Simulation summary

YGe3N3 [P1, #1] was studied in r2SCAN meta-GGA, where its enthalpy of formation equals -0.53 eV/atom. Lu4O5 [C2/m, #12] was studied in r2SCAN meta-GGA, where its enthalpy of formation equals -3.49 eV/atom. Within r2SCANh, TiBaS3 [Cc, #9] is found to have an enthalpy of formation of -1.99 eV/atom. Within r2SCAN+rVV10, Co2B2O3Se3 [P1, #1] is found to have an enthalpy of formation of -1.40 eV/atom. CuVF4 [P1] was studied in r2SCAN+U, where its enthalpy of formation equals -2.54 eV/atom. Within r2SCAN meta-GGA, Ti5Mn2Pd3 [R-3m] is found to have an enthalpy of formation of -0.31 eV/atom. VMgN2 [P2/c, #13] was studied in r2SCAN meta-GGA, where its enthalpy of formation equals -1.18 eV/atom. Within r2SCAN meta-GGA, Lu3O4 [C2/m, #12] is found to have an enthalpy of formation of -3.61 eV/atom. B3N3I2 [Cm] was studied in r2SCAN+rVV10, where its enthalpy of formation equals -1.03 eV/atom. Within r2SCAN meta-GGA, WHf3N6 [Pcca, #54] is found to have an enthalpy of formation of -1.46 eV/atom. Nb4Ge3 [Pbam, #55] was studied in r2SCAN meta-GGA, where its enthalpy of formation equals -0.49 eV/atom. Within r2SCAN+rVV10, In2GeTe4 [P63/mmc, #194] is found to have an enthalpy of formation of -0.21 eV/atom. Cr5S8 [C2/m, #12] was studied in r2SCAN meta-GGA, where its enthalpy of formation equals -0.97 eV/atom. srilankite Ti2ZrO6 was studied in r2SCAN+U, where its enthalpy of formation equals -3.48 eV/atom. Within r2SCAN meta-GGA, FeSe2 [Pa-3] is found to have an enthalpy of formation of -0.27 eV/atom. In experiments on FeSe2 (Pnnm), the formation enthalpy is -108.7 kJ/mol (298 K). Within r2SCANh, Cs6MgTl6Sn6 [R-3] is found to have an enthalpy of formation of -0.26 eV/atom. Within r2SCAN+rVV10, AuNbSbTe4 [Cmc21] is found to have an enthalpy of formation of -0.23 eV/atom. Within r2SCAN meta-GGA, Zn2Ca3O5 [P21/m, #11] is found to have an enthalpy of formation of -2.50 eV/atom. Within r2SCAN+U, RuCoO3 [P-1, #2] is found to have an enthalpy of formation of -1.22 eV/atom. Within r2SCAN meta-GGA, Cu2SrF6 [C2/c, #15] is found to have an enthalpy of formation of -2.62 eV/atom. Within r2SCAN+rVV10, PdC [P21/m, #11] (without spin polarization) is found to have an enthalpy of formation of 0.08 eV/atom. Within r2SCAN+rVV10, HfInYTe5 [P3, #143] is found to have an enthalpy of formation of -0.98 eV/atom. Within r2SCAN meta-GGA, GaMg6LiO8 [P4/mmm, #123] is found to have an enthalpy of formation of -2.74 eV/atom. Within r2SCAN+rVV10, NbAlInSe5 [P1, #1] is found to have an enthalpy of formation of -0.89 eV/atom.